Simulation summary

| compound | space group | system | method | remark | result |
|---|---|---|---|---|---|
| tetragonal Al2Ru | I4/mmm | Zr substituting for Ru, 1 of 9 replaced | hybrid DFT (HSE06) | doubtful: the moment doesn't fit the electron count, so bands are partly filled on this k-mesh | calculated gap between filled and empty levels 0.000 eV; net spin moment of the cell 3.5 μB; largest spin moment on one atom 0.980 μB |
| trigonal In3Se2S | P3m1 | I substituting for Se (site 1 of 4), 1 of 12 replaced | DFT (LDA) | - | calculated gap between filled and empty levels 0.000 eV |
| trigonal Al6P2AsSb3 | P3m1 | neutral vacant P site (site 2 of 2), calculated in a cell of 48 atoms | DFT (PBEsol) | - | calculated gap between filled and empty levels 0.000 eV |
| trigonal ordered Zr0.2Ti0.8S2 | P-3m1 | neutral S-on-Ti antisite (site 2 of 2), calculated in a cell of 45 atoms | DFT (LDA) | - | calculated gap between filled and empty levels 0.045 eV |
| KAgCl3 | C2/c | neutral Cl vacancy (2-fold site), 30-atom cell | vdW-DF | - | calculated gap between filled and empty levels 0.000 eV |
| tetragonal ordered Cd0.2Zn0.8O | I-4 | P substituting for O (next to 1 Cd and 3 Zn), 1 of 15 replaced | optPBE-vdW | - | calculated gap between filled and empty levels 0.000 eV |
| trigonal ordered In0.375Ga0.625Sb | P3m1 | - | DFT (LDA) | - | calculated gap between filled and empty levels 0.000 eV |
| SrCuSF | P4/nmm | Bi substituting for S, 1 in 8 | DSH | - | calculated gap between filled and empty levels 0.000 eV; largest spin moment on one atom 0.227 μB |
| ZrPdAs | P63/mmc | Zn substituting for Pd, 1 in 12 | hybrid DFT (HSE06) | - | calculated gap between filled and empty levels 0.000 eV |
| trigonal AlInSc4N6 | P3m1 | C substituting for N (site 1 of 6), 1 of 24 replaced | hybrid DFT (HSE06) | - | calculated gap between filled and empty levels 0.000 eV |
| orthorhombic Ga7AsSb6 | Imm2 | S substituting for Sb (site 3 of 3), 1 of 12 replaced | DFT (LDA) | - | calculated gap between filled and empty levels 0.000 eV |
| monoclinic Ga4SrO7 | C2/c | P substituting for O (site 1 of 4), 1 of 14 replaced | WC | - | calculated gap between filled and empty levels 0.000 eV |